DFT results

* LiLa2FeO6 (R-3, no. 148), Sc_La defect, 1 in 8: HSE (remark: not the ground state; doubtful: it includes the strain energy of another functional's geometry) substitution energy 1.29 eV
* Hf4Pd2Ag3Au3 (I4mm, no. 107): optPBE-vdW cell volume per atom 18.4 Å³ per atom